DFT results

crystal  symmetry  functional  result
FeCu2GeTe4  I-42m  r2SCAN+rVV10 shifted to the HSE06 gap  n⊥c (λ = 589 nm) 3.47; real part of the refractive index for E ∥ c at 589 nm 3.64
Nb3Ni4Ge4  Immm  DFT-r2SCAN  Nb 4d partial density of states at the Fermi level per eV per Nb atom 1.53; Ni 3d partial density of states at the Fermi level per eV per Ni atom 0.84; Ge 4s partial density of states at the Fermi level per eV per Ge atom 0.033; Ge 4p partial density of states at the Fermi level per eV per Ge atom 0.19
AlAu4Mg2La  R-3m  DFT-r2SCAN  ΔHf -0.65 eV/atom
Ga2IrRu  P4/mmm  DFT-r2SCAN  Ru–Ga nearest-neighbor distance 2.58 Å; Ir–Ga nearest-neighbor distance 2.63 Å
Ni2MgSc  P4/mmm  DFT-r2SCAN  Re εr at 633 nm wavelength -4.3; imaginary part of the relative permittivity at 633 nm 9.6
Ni2NaRbCl8  R-3  r2SCAN+U+rVV10  Bader partial charge averaged over Rb sites 0.89 e; Bader partial charge averaged over Na sites 0.89 e; Bader partial charge averaged over Ni sites 1.23 e; Bader partial charge averaged over Cl sites -0.53 e
Zn4AgPd3La2  P-4m2  DFT-r2SCAN  C11 108 GPa; C12 74.4 GPa; C13 92.2 GPa; C33 111 GPa; C44 25.1 GPa; C66 11.3 GPa
Sc4Ru2PdGa  R-3m  DFT-r2SCAN  Sc 3d partial density of states at the Fermi level per eV per Sc atom 0.28; Ru 4d partial density of states at the Fermi level per eV per Ru atom 0.26; Pd 4d partial density of states at the Fermi level per eV per Pd atom 0.13; Ga 4s partial density of states at the Fermi level per eV per Ga atom 0.036; Ga 4p partial density of states at the Fermi level per eV per Ga atom 0.38
CeNa2GeSe4  P2/m  r2SCAN+rVV10 shifted to the HSE06 gap  principal refractive index at 589 nm (axis nearly normal to the ab plane) 2.90; index of refraction at 589 nm along a principal axis tilted 3° from a 3.24; real part of the refractive index for E ∥ b at 589 nm 3.45
MoNbB  Cmcm  DFT-r2SCAN  imaginary part of the interband dielectric function at 0.5 eV 53; imaginary part of the interband dielectric function at 0.75 eV 48; imaginary part of the interband dielectric function at 1 eV 41; imaginary part of the interband dielectric function at 1.25 eV 33; imaginary part of the interband dielectric function at 1.5 eV 30; imaginary part of the interband dielectric function at 2 eV 26
Ba3SeF3  R-3  r2SCAN+rVV10  me* 1.20 m₀
AuBiS2  P2/c  r2SCAN+rVV10  per-atom electron population of the occupied Bi(6s) states 2.0; Bi 6s-band center vs. VBM (occupied states) -10.39 eV; per-atom electron population of the occupied Bi(6p) states 2.2; per-atom electron population of the occupied Au(5d) states 9.6; Au 5d-band center vs. VBM (occupied states) -3.04 eV; per-atom electron population of the occupied S(3p) states 4.7